Computed values

D019 Fe3Ge (space group P63/mmc), -1.2% uniaxial strain along [0001] by PBEsol+DMFT → largest lasting moment of a d shell in the paramagnet 1.341 μB, largest instantaneous moment of a d shell 2.120 μB, mass enhancement of the quasiparticles 3.380
MnFeCo4Ga2 (space group P4/mmm) by PBEsol+DMFT → largest lasting moment of a d shell in the paramagnet 3.302 μB, largest instantaneous moment of a d shell 3.511 μB
Ca2Ni6SnC (space group R-3m), (0001) biaxial strain, ε = +2.4% by PBEsol+DMFT → largest lasting moment of a d shell in the paramagnet 0.068 μB, largest instantaneous moment of a d shell 0.983 μB, mass enhancement of the quasiparticles 1.378
ZrNbSi (space group P-62m) by PBEsol+DMFT → largest lasting moment of a d shell in the paramagnet 0.203 μB, largest instantaneous moment of a d shell 1.761 μB, mass enhancement of the quasiparticles 1.116